Simulation summary

When YPdCu2Ga4 (R-3m) is calculated with r2SCAN, the mean Y Bader volume is 16.5 Å3, the mean Pd Bader volume is 17.6 Å3, the mean Cu Bader volume is 14.7 Å3 and the mean Ga Bader volume is 16.8 Å3. When CsTlTiTe3 (C2/c) is calculated with r²SCAN+rVV10, the mean Cs Bader volume is 40.3 Å3, the mean Tl Bader volume is 34.6 Å3, the mean Ti Bader volume is 12.1 Å3 and the mean Te Bader volume is 46.7 Å3. We ran r²SCAN+rVV10 on C12H26N8O10Pt (P-1) and found that its mean Pt Bader volume is 22.4 Å3, its mean C Bader volume is 8.4 Å3, its mean O Bader volume is 16.1 Å3, its mean N Bader volume is 11.9 Å3 and its mean H Bader volume is 4.5 Å3. We ran r2SCAN on Ba3Nb2O7 (I4/mmm) and found that its mean Ba Bader volume is 22.8 Å3, its mean Nb Bader volume is 9.9 Å3 and its mean O Bader volume is 13.3 Å3. We ran r2SCAN on Na3AgF6 (P21/c) and found that its mean Na Bader volume is 8.2 Å3, its mean Ag Bader volume is 12.4 Å3 and its mean F Bader volume is 15.6 Å3. When Cs3Rb3AlF8 (R-3m) is calculated with r2SCAN, the mean Cs Bader volume is 38.5 Å3, the mean Rb Bader volume is 29.1 Å3, the mean Al Bader volume is 3.1 Å3 and the mean F Bader volume is 16.4 Å3. We ran r2SCAN on ScTi2Mn9 (R-3m) and found that its mean Sc Bader volume is 12.1 Å3, its mean Ti Bader volume is 12.1 Å3 and its mean Mn Bader volume is 16.0 Å3. When C26H30N8O6S2 (P-1) is calculated with r²SCAN+rVV10, the mean C Bader volume is 10.5 Å3, the mean H Bader volume is 4.8 Å3, the mean O Bader volume is 17.3 Å3, the mean N Bader volume is 15.9 Å3 and the mean S Bader volume is 5.0 Å3. When Li2SrPbI6 (R3) is calculated with r²SCAN+rVV10, the mean Li Bader volume is 4.3 Å3, the mean Sr Bader volume is 20.9 Å3, the mean Pb Bader volume is 27.4 Å3 and the mean I Bader volume is 51.8 Å3. When CaBiAuSe3 (P21/m) is calculated with r²SCAN+rVV10, the mean Ca Bader volume is 13.7 Å3, the mean Bi Bader volume is 22.6 Å3, the mean Au Bader volume is 23.1 Å3 and the mean Se Bader volume is 28.9 Å3. When Nd3Au6Sn5 (Pmmn) is calculated with r2SCAN, the mean Nd Bader volume is 21.0 Å3, the mean Au Bader volume is 24.6 Å3 and the mean Sn Bader volume is 22.4 Å3. When HfZr2Cu3Al3 (Amm2) is calculated with r2SCAN, the mean Hf Bader volume is 15.3 Å3, the mean Zr Bader volume is 15.0 Å3, the mean Cu Bader volume is 22.2 Å3 and the mean Al Bader volume is 11.7 Å3.